amorphous InGaZnO4, 13 O atoms (those within 4 Å of the defect) at interstitial H (charge -1; as H on metal; nearest metals Zn at 1.7 Å, Ga at 1.9 Å, In at 3.0 Å, In at 3.3 Å and Zn at 3.4 Å) | r2SCAN meta-GGA (remark: not checked against measurements; a learned potential made the glass; usually not the lowest form at this charge; without the cell's charged background, about 0.2 eV higher per unit of positive charge) | mean initial-state O 1s binding-energy shift (relative to the same atoms without the defect): -0.21 eV
bare C54-TiSi2(001), reaction aniline → C6H6N* + H* (by C-H scission), 1.57 nm² cell, gas at 10 Pa | transition-state theory on rev-vdW-DF2//r²SCAN+rVV10 (remark: this method missed its lab check on sticking probabilities; assumes that the H is carried off; includes a rearrangement of the surface; the slab has a lower form; with estimated vibrations) | log10 of the net rate per site in s⁻¹, ignoring competing reactions (150 °C): 0.8 | log10 of the net rate per site in s⁻¹, ignoring competing reactions (250 °C): 2.9 | log10 of the net rate per site in s⁻¹, ignoring competing reactions (350 °C): 2.6 | log10 of the net rate per site in s⁻¹, ignoring competing reactions (450 °C): 2.1
organosilicate glass (SiCOH) with 25% of its bridges as Si-CH₂-Si (Si₃₂C₁₆O₄₈H₃₂ model), reaction Si-C + NH3 → Si-NH2 + H-C of one molecule with one Si-C bond, at a typical Si–C linkage of 1.87 Å, target Si bonded to 2 O and 2 C, leaving C to 2 H and 2 Si, with Si–C–X angles of 109°, 110° and 111° | r²SCAN on r²SCAN+rVV10 geometries (remark: the same calculation in r2SCAN+rVV10 missed its lab check on reaction energies; the glass is a bond-switching model) | reaction energy (from the free gas and the empty glass, negative if favourable): 0.28 eV
reaction RuCl(CO)* → RuCl* + CO* on Ru/Si-terminated CsCl-type RuSi(110) | RPBE//rev-vdW-DF2 (remark: this method puts whole depositions too far uphill) | reaction energy (each species adsorbed separately): 0.09 eV
amorphous In-Ga-Zn-O (In:Ga:Zn = 1:3:2), metal with a share of the trapped electrons at an O vacancy holding one H (charge -1; with two electrons trapped on metals) | r²SCAN ΔSCF (remark: not checked against measurements; a learned potential made the glass; most sites may ionize in a larger cell; some sites include a lasting rearrangement of the glass; most sites are probably less stable than at charge +1) | scatter (1σ) of the core-level Zn 2p binding-energy shift (over 5 sites where that is Zn): 0.52 eV
gaseous BClBr⁻, singlet, anion of: bromochloroboron | ωB97X-D3(BJ) | Hirshfeld charge on the B atom: -0.33 e | Hirshfeld charge on the Cl atom: -0.29 e | Hirshfeld charge on the Br atom: -0.38 e
gas-phase reaction Sb(SMe)3 → Sb(SMe)2 + SMe | a collision-limit estimate on ωB97M(2)//PBE0-D3(BJ) (remark: not checked against measurements) | log10 of an upper bound on the high-pressure rate constant in s⁻¹ (200 °C): -8.2 | log10 of an upper bound on the high-pressure rate constant in s⁻¹ (300 °C): -3.5 | log10 of an upper bound on the high-pressure rate constant in s⁻¹ (400 °C): -0.2
gas-phase reaction CH3CH2OH + SiH(NH2)3 → H2 + Si(NH2)3(OCH2CH3), second reactant: a molecular model of a hydride on nitride; surface modeled: silicon nitride | ωB97X-D3(BJ) | reaction entropy at 298 K and 1 bar: -44.1 J/(mol K) | zero-point contribution to the reaction enthalpy: -18.3 kJ/mol
zinc-blende SiGe (F-43m), B on Si's site next to a vacancy of Si, an ordered alloy, charge 0, spin 1/2, about Cs symmetry, nucleus: Si with 4 Ge at 2.40 to 2.41 Å, 6.11 Å from the atom with the most spin, mean of 2 alike | HSE06 hybrid DFT (remark: the isotropic part lacks core polarization) | isotropic ²⁹Si hyperfine coupling a: -11.0 MHz | axial ²⁹Si hyperfine coupling b (A∥ = a + 2b): -2.37 MHz
SiC (polytype 3C, space group F-43m, dopant B, Si-site dopant occupancy 3.7%, concentration 1.8×10²¹ cm⁻³), regularly spaced neutral dopants, constrained to the pristine r2SCAN cell, no SO coupling | TASK on r²SCAN geometries (remark: the same calculation in HSE06 missed its lab check) | theoretical change in the band gap on doping (between the host-like band edges): -0.038 eV
CH₃CH₂C on the Ni/Si-terminated NiSi(010) surface (b < a < c setting) | r²SCAN+rVV10//rev-vdW-DF2 (remark: the same calculation in rev-vdW-DF2 missed its lab check) | formation energy (against CH4(g) and H2(g)): 2.12 eV
the gas-phase reaction BiH2(NH2) → BiH2 + NH2 | PBE0-D3(BJ) (remark: not checked against measurements) | bond dissociation enthalpy at 298 K: 210.0 kJ/mol | reaction entropy at 298 K and 1 bar: 142 J/(mol K)
α-quartz SiO2 (P3221), interstitial H next to interstitial O, in its lowest form at each charge | r2SCAN meta-GGA (remark: the supercell may bias an open shell's anisotropy; not checked against measurements) | slope of the formation energy with tensile biaxial strain in the (001) plane (charge 0): -104 meV/% | slope of the formation energy with tensile strain under uniaxial stress along [100] (charge 0, minimum over orientations): -48 meV/% | slope of the formation energy with tensile strain under uniaxial stress along [100] (charge 0, maximum over orientations): -36 meV/%
Sc-substituted m-phase Hf₀.₅Zr₀.₅O₂ (P21/c) with a Sc cation fraction of 12.5% and a compensating O-vacancy fraction of 3.12%, epitaxially strained to the (001) plane of the polar phase at -2% biaxial strain, in its own lowest-energy orientation, single Hf₁₄Zr₁₄Sc₄O₆₂ SQS | r²SCAN+rVV10 | mean Bader charge of Sc: 2.10 e | mean Bader charge of Hf: 2.71 e | mean Bader charge of Zr: 2.67 e | mean Bader charge of O: -1.35 e
surface reaction NH(ads) → H(ads) + N(ads) on Ru(101̄1) | harmonic transition-state theory on RPBE//rev-vdW-DF2 | log10 of the forward rate constant in s⁻¹ (200 °C): 2.4 | log10 of the forward rate constant in s⁻¹ (300 °C): 4.4 | log10 of the forward rate constant in s⁻¹ (400 °C): 5.7 | log10 of the backward rate constant in s⁻¹ (300 °C, per site at unit coverages): 2.9
SiO2 on Si(001) (model 3), Si atom (bonded to 3 O at 1.63 to 1.66 Å and 1 Si at 2.39 Å; 1.8 Å from the defect's centre; 0.1 Å into the amorphous SiO2 from the interface) at a Si vacancy (charge +1; spin moment 1 μB; 0.6 Å into the Si from the interface) in a stack | HSE06 ΔSCF (remark: atoms' shifts narrowly missed their lab check; one small model of the interface; the mean of any spin-split line; includes a wider rearrangement of the stack; atoms move off their sites; not converged with the cell's size; the frozen core made Si's shifts 12% too large in test molecules) | core-level Si 2p binding-energy shift (relative to the same atom without the defect): 3.48 eV
MgSiO₃ (amorphous), reaction Mg-O + H2O → Mg-OH + H-O of one molecule with one Mg-O bond, reaction at one typical 1.99 Å bond, where the attacked Mg has 5 O ligands and the departing O binds 1 Si and 2 Mg at 121° and 145° to that bond | PBE0-D3(BJ) on r²SCAN+rVV10 geometries (remark: the same calculation in r2SCAN+rVV10 missed its lab check on reaction energies; a learned potential made the glass; other bonds change too; the search is unsure in glasses with a metal; the attacked bond doesn't fully break; the product is barely a minimum) | reaction energy (from the free gas and the empty glass, negative if favourable): 0.49 eV
amorphous indium zinc oxide with an atomic In:Zn ratio of 1:5, O atom (bonded to 1 In and 3 Zn; 3.53 Å from the defect) at interstitial H (charge -1; as H on metal; nearest metals Zn at 1.7 Å, Zn at 1.9 Å, Zn at 2.3 Å, Zn at 2.6 Å and Zn at 3.1 Å) | r2SCAN meta-GGA (remark: not checked against measurements; a learned potential made the glass; usually not the lowest form at this charge; without the cell's charged background, about 0.2 eV higher per unit of positive charge; with the core hole its sign may differ) | initial-state O 1s binding-energy shift (relative to its element's mean in the defect-free film): -0.24 eV | initial-state O 1s binding-energy shift (relative to the same atom without the defect): -0.04 eV
beta-silicon nitride, point defect Mn_Si, charge +1, spin 1, about Cs symmetry, nucleus: Si with 4 N at 1.72 to 1.77 Å, 3.11 Å from the atom with the most spin, mean of 2 alike | PBEsol on HSE06 geometries (remark: the isotropic part lacks core polarization) | isotropic ²⁹Si hyperfine coupling a: -7.62 MHz | axial ²⁹Si hyperfine coupling b (A∥ = a + 2b): -1.05 MHz
hydrogen interstitial (H_i) in a-In-Ga-Zn-O with In:Ga:Zn = 1:2:1, charge state -1, H bonded to Zn (1.61 Å) and In (2.17 Å), closest O 2.42 Å away from H | r2SCAN meta-GGA (remark: a learned potential made the glass; this method's wavenumbers just missed their lab check) | highest harmonic wavenumber of H: 1612 cm-1 | Bader charge of H: -0.46 e
β-silicon carbide, point defect Bi_C, q = +1 | HSE06 (partly with r²SCAN force constants) + T-matrix (remark: not checked against measurements; the defect's scattering is probably a little low; a weak resonance can come from the cell's size) | resonant phonon-scattering frequency: 3.1 THz
slab of AlN(0001) passivated with NH₂ on ¾ of its uppermost Al atoms and NH₃ on the remaining ¼, after one-for-one replacement of NH₂ by Cl to a coverage of 1.0 Cl/nm², 1.00 nm² surface cell | rev-vdW-DF2//r²SCAN+rVV10 (remark: the polar slab has an unscreened field) | shift of the vacuum level from the unmodified surface (against the potential deep in the slab): 0.51 eV
Mg and Ti co-doped wurtzite GaN (16.7% and 16.7% of cation sites, respectively), film orientation (0001), 0% biaxial strain, single quasi-random Ga₃₂Mg₈Ti₈N₄₈ supercell, mono-domain | r2SCAN meta-GGA (remark: not checked against measurements) | elastic constant C11: 302 GPa | elastic constant C12: 129 GPa | elastic constant C13: 107 GPa | elastic constant C33: 290 GPa | elastic constant C44: 82 GPa
amorphous In-Ga-Zn-O (In:Ga:Zn = 1:3:6), O atom (bonded to 1 In, 1 Ga and 2 Zn; 3.17 Å from the defect) at an O vacancy holding two H (charge 0; as two H on metals; the missing O was bonded to 1 Ga and 3 Zn; nearest metals Zn at 2.0 Å, Zn at 2.1 Å, Ga at 2.6 Å, Zn at 2.8 Å and Zn at 3.3 Å) | HSE06 on r²SCAN geometries (remark: such values missed their lab check; a learned potential made the glass) | quadrupole coupling C_Q of ¹⁷O: -3.28 MHz
wurtzite GaN (P63mc), interstitial O, charge +1, 1 unpaired electron, no free-carrier scattering, 1e20 defects/cm³, averaged over directions | HSE06 (partly with r²SCAN force constants) + T-matrix and Boltzmann transport (remark: the same calculation in r2SCAN missed its lab check on dopants that give free carriers; the defect's scattering is probably a little low; leaves out scattering by the defect's spin or reorientation; from a small supercell, whose images affect the defect strongly) | reduction of the lattice thermal conductivity at 300 K: 41 % | added thermal resistivity at 300 K: 2.9 m K/kW
monoclinic HfO2 (P21/c), interstitial Hf, net spin 1 μB at charge +1 and 0 μB at charge 0, in a metastable form at charge 0 | r2SCAN meta-GGA (remark: one vibration describes it poorly; the host also self-traps holes; such values missed their lab check) | emission width at 0 K (hole capture at charge 0): 0.37 eV
short-circuited SrRuO₃/BaTiO₃/SrRuO₃ (001) capacitor with a tetragonal P4mm film and RuO₂-terminated electrodes, 17 cation planes thick, ending in BaO, cubic perovskite SrRuO3 strained to fit the film, abrupt single-domain model, with Ca in place of all the outermost cations at its top interface, polarized toward the top interface, planes counted from the interface that the polarization points away from | r²SCAN+rVV10 (remark: not checked against measurements) | density of states at the Fermi level in cation plane 1: 0.025 per eV per cation | density of states at the Fermi level in cation plane 2: 0.024 per eV per cation | density of states at the Fermi level in cation plane 3: 0.00094 per eV per cation | density of states at the Fermi level in cation plane 4: 0.00097 per eV per cation | density of states at the Fermi level in cation plane 5: 1.8e-05 per eV per cation | density of states at the Fermi level in cation plane 6: 4.8e-05 per eV per cation
amorphous gallium zinc oxide with an atomic Ga:Zn ratio of 5:1, O vacancy (charge +1; the missing O was bonded to 3 Ga; nearest metals Ga at 2.0 Å, Ga at 2.4 Å, Ga at 2.5 Å, Ga at 3.1 Å and Zn at 3.5 Å) | LAK on r²SCAN geometries (remark: not checked against measurements; a learned potential made the glass; this form is never the stable one in HSE06) | standard deviation of the whole ESR pattern from In, Ga and H hyperfine splittings: 160.4 mT | standard deviation of the whole ESR pattern from In, Ga and H hyperfine splittings (without the nucleus that adds most): 5.6 mT | participation ratio of the spin (as a share of a cell of about 170 atoms): 0.021
cubic YPd₂Sn (Fm3̄m), r2SCAN-relaxed structure | GGA-PBEsol (remark: the lattice has imaginary phonons at 295 K in one or more functionals) | ballistic conductance per area (across the (001) plane): 0.512 ×10¹⁵ S/m² | ballistic conductance per area (across the (110) plane): 0.533 ×10¹⁵ S/m² | ballistic conductance per area (across the (111) plane): 0.545 ×10¹⁵ S/m²
Ti substituting for Si at the metastable form of the coincidence interface of C54 TiSi2(001) with N-terminated TiN(111), one antisite atom per 1.38 nm², matched at 7:19 surface cells, rotated by 4.2°, TiN strained by -3.1% and -3.6%, with a the shortest axis and c the longest | r2SCAN meta-GGA (remark: this method missed its lab check; an idealized interface, with no sites tried inside the TiN; the clean interface may be only metastable; the fracture surfaces are metastable; the host has moments that may be an artifact; the conductor would break within itself first) | Rice-Wang change in the work of separation per antisite atom (negative if embrittling) (antisite atom on the TiSi2 fracture surface): 1.68 eV | change in the work of separation per area (antisite atom on the TiSi2 fracture surface): 0.20 J/m²
CdS (P63mc), I1 stacking fault on (0001), under 2% compressive biaxial strain in the plane | HSE06 on r²SCAN geometries (remark: not checked against measurements) | fault energy: 4.0 mJ/m²
amorphous In-Ga-Zn-O (In:Ga:Zn = 5:1:3), Zn atom (bonded to 4 O at 1.95 to 2.03 Å), defect-free, melt-quenched sample 1 | r²SCAN with semicore states (remark: such values missed their lab check; a learned potential made the glass; the sign means little, as η is near 1) | quadrupole coupling C_Q of ⁶⁷Zn: 15.0 MHz